Simulation summary

r²SCAN predicts that the neutral platinum vacancy (4-fold site) in monoclinic Pt4 Si3 Sr2 in C2 (relative to the pure elements, supercell of 36 atoms) (remark: doubtful: the cells may differ in a second way, such as a distortion that only some of them made, so their differences needn't come from the stated change) has a ΔE_f of 1.8 eV.